Simulation summary

Formula  Symmetry  System  Functional  Remark  Defect formation enthalpy ΔHf [eV]
Sn4GeSi7  Cm  neutral Sn vacancy (site 4 of 4), 36-atom cell, from the pure elements  MS-B86bl  doubtful: it includes the strain energy of another functional's geometry  0.53
Pt₅S₅Se₃Te₂  P3m1, no. 156  neutral Se_Te center (site 2 of 2), 45-atom host supercell, chemical potentials taken from the elemental phases  PET-MAD-S 1.6 (machine-learned potential)  doubtful: it includes the strain energy of another functional's geometry  -0.29
GaCu₂BaSe₄  I4̄2m, no. 121  neutral Ga_Cu center, 32-atom host supercell, chemical potentials taken from the elemental phases  WC  doubtful: it includes the strain energy of another functional's geometry  -1.12
Rh₈Cr  I4/mmm, no. 139  neutral Cr_Rh center (next to 2 Cr and 10 Rh), Rh-rich limit, 27-atom supercell  vdW-DF-cx  doubtful: it includes the strain energy of another functional's geometry  0.61
Y8CoIn3  P63mc  neutral Y-on-In antisite, 24-atom cell, from the pure elements  r2SCAN meta-GGA  -  3.13
MoNiAu2  P4mm  neutral Ni-on-Au antisite (next to 8 Au and 4 Ni), 32-atom cell, from the pure elements  PET-OMat-S (machine-learned potential)  -  0.28
AgZrHf₂N  P4/mmm, no. 123  neutral Bᵢ center, 30-atom host supercell, chemical potentials taken from the elemental phases  r2SCAN+SOC  doubtful: it includes the strain energy of another functional's geometry  -0.23
Zr6AuGa  Pm-3  neutral Zr-on-Au antisite, 32-atom cell, from the pure elements  r2SCAN meta-GGA  -  2.80
ordered Ga₀.₅Al₀.₅Sb  P4̄m2, no. 115  neutral V_Sb center (next to 2 Al and 2 Ga), 48-atom host supercell, chemical potentials taken from the elemental phases  DFT (PBEsol)  -  3.01
CaY2AlO  P4/mmm  neutral Y-on-Al antisite, 30-atom cell, from the pure elements  HSE06 hybrid DFT  doubtful: it includes the strain energy of another functional's geometry  3.67
Ag₃Ca₄Ge  R3̄m, no. 166  neutral Ag_Ge center, 32-atom host supercell, chemical potentials taken from the elemental phases  DFT-LDA  doubtful: it includes the strain energy of another functional's geometry  0.88
ZrAgScSe₄  Imma, no. 74  neutral V_Zr center, 28-atom host supercell, chemical potentials taken from the elemental phases  AM05  doubtful: it includes the strain energy of another functional's geometry  6.61